Computed values

| Crystal | Space group | System | Method | Outward displacement from the bulk site (normal to the vicinal surface) [Å] | Mean change in its bond lengths from the bulk [%] |
|---|---|---|---|---|---|
| ruthenium aluminide | Pm$\bar{3}$m | [1$\bar{1}$0]-oriented step edge on the (110) face, unreconstructed, one layer high, from the vicinal (3 3 -1) surface with terraces 8.9 Å wide, second lowest-energy edge termination in PBEsol at midway chemical potentials, whose least coordinated atom is Ru with 7 neighbours, with 0.5 fewer Al atoms per period than the crystal and its terraces would have, for the Al atom with 9 neighbours within 3.09 Å | DFT (PBEsol) | 0.01 | -0.6 |